Na3AlF6 (space group P21/c)
functional: DFT-r2SCAN
constant-volume specific heat capacity at 298 K: 0.988 kJ/(kg K)

LiTl3Mo2O8 (space group P63mc)
functional: DFT-r2SCAN
average on-site force constant of Li: 84 N/m
average on-site force constant of Tl: 31 N/m
average on-site force constant of Mo: 951 N/m
average on-site force constant of O: 235 N/m

Ca2PtRhO6 (space group C2/m)
functional: DFT-r2SCAN
square root of the per-axis mean-square displacement (MSD) of Ca at 0 K: 0.046 Å
square root of the per-axis mean-square displacement (MSD) of Pt at 0 K: 0.024 Å
square root of the per-axis mean-square displacement (MSD) of Rh at 0 K: 0.029 Å
square root of the per-axis mean-square displacement (MSD) of O at 0 K: 0.052 Å

Sr2Sn3O8 (space group P63mc)
functional: DFT-r2SCAN
square of the largest thickness-shear coupling factor k: 3.8 %
maximum e31,f of a clamped film: 0.42 C/m2
energy-harvesting figure of merit FOM_max: 2.7 GPa

NiAl3 (nickel trialuminide) (space group Pnma)
functional: DFT-r2SCAN
ħω_p: 5.0 eV
Fermi-surface rms of the electron group velocity: 0.70 ×10⁶ m/s
ω_log: 24 meV
λ-weighted rms phonon frequency √⟨ω²⟩: 28 meV
λ⟨ω²⟩: 250 meV²
phonon energy at which the cumulative electron-phonon coupling λ(ω) reaches half its total: 25 meV

Cd2Ge2AsP3 (space group C2)
functional: DFT-r2SCAN
Raman shift of the strongest line: 243 cm⁻¹
area % of the strongest Raman peak: 23
scattering efficiency of the most intense Raman band: 2300 ×10⁻⁹ per cm per sr
sum of the scattering efficiencies of all Raman lines: 9800 ×10⁻⁹ per cm per sr
average ion-clamped dielectric constant: 11.54

Sr2CuO3 (distrontium cuprate) (space group Immm)
functional: PBEsol+U
remark: without LO-TO splitting
highest-frequency Γ mode without LO–TO splitting: 540 cm⁻¹

K2Pd3S4 (space group Fddd)
functional: DFT-r2SCAN
electronic dielectric constant: 6.28
ionic dielectric constant: 4.82
refractive index: 2.51
refractive index anisotropy (Δn): 0.458
below-bandgap Fresnel reflectance: 0.184
electronic polarisability: 32.2 Å³ per formula unit

Cu2MnGaS4 (space group I-42m), at 300 K
functional: DFT-r2SCAN
median mean free path of heat-carrying phonons: 150 nm
thermal-conductivity-weighted median phonon group velocity: 2.5 km/s
κ-weighted median phonon relaxation time: 56 ps

PbSb2O6-type CaSb2O6 (space group P-31m), holes
functional: r2SCAN + spin-orbit coupling
Seebeck coefficient α for a doping density of 1e+18/cm³ at 900 K: 895 μV K⁻¹
Seebeck coefficient α for a doping density of 1e+19/cm³ at 900 K: 697 μV K⁻¹
Seebeck coefficient α for a doping density of 1e+20/cm³ at 900 K: 498 μV K⁻¹
Seebeck coefficient α for a doping density of 1e+21/cm³ at 900 K: 301 μV K⁻¹

Mn4GeSe8 (space group F-43m), at 300 K
functional: DFT-r2SCAN
median mean free path of heat-carrying phonons: 26 nm
thermal-conductivity-weighted median phonon group velocity: 1.7 km/s
κ-weighted median phonon relaxation time: 14 ps

δ-alumina trihydrate
functional: DFT-r2SCAN
αe: 1.73
polaron binding energy for electrons: 176 meV
conduction-band polaron mass: 0.60 m_0
mean polar LO phonon energy: 100 meV

NbS3-HP (space group P21/m), at 300 K
functional: r2SCAN+rVV10
remark: metallic, and in good metals electrons carry most of the heat; the lattice part leaves out scattering by electrons, so may be too high
lattice thermal conductivity: 7.8 W m-1 K-1
isotopically pure lattice thermal conductivity: 7.9 W m-1 K-1
lattice thermal conductivity at a grain size of 100 nm: 4.8 W m-1 K-1
lattice component of thermal diffusivity: 4.1 mm²/s
constant-volume heat capacity: 1.91 MJ/(m³ K)
heat-capacity-weighted anharmonic linewidth (% of frequency): 0.84

half-Heusler YAuSn, at 600 K
functional: DFT-r2SCAN
cubic anharmonicity of the forces at classical thermal amplitudes as a percentage of the harmonic term: 23
four-phonon scattering as a percentage of all scattering of heat-carrying phonons: 11
100 × κC/(κP + κC): 2

Sr2BiGaO6 (space group I4/m)
functional: r2SCAN + spin-orbit coupling
remark: The undoped crystal's own electrons and holes change the coefficient by 10 μV/K or more up to 10¹⁹ per cm³ at 900 K, and the second set's often at heavier doping and lower temperature too. Those values hang on the gap, and on giving electrons and holes the same relaxation time. r2SCAN usually makes a gap too narrow. HSE06 gives these bands a gap of 1.80 eV
undoped Seebeck coefficient at 600 K in the density-of-states scattering model: -805 μV K⁻¹
undoped Seebeck coefficient at 900 K in the density-of-states scattering model: -525 μV K⁻¹

layered perovskite Li2La2Ti3O10, hole-type charge carriers
functional: r2SCAN + spin-orbit coupling
Seebeck coefficient α for a doping density of 1e+18/cm³ at 300 K: 761 μV K⁻¹
Seebeck coefficient α for a doping density of 1e+19/cm³ at 300 K: 563 μV K⁻¹
Seebeck coefficient α for a doping density of 1e+20/cm³ at 300 K: 367 μV K⁻¹
Seebeck coefficient α for a doping density of 1e+21/cm³ at 300 K: 184 μV K⁻¹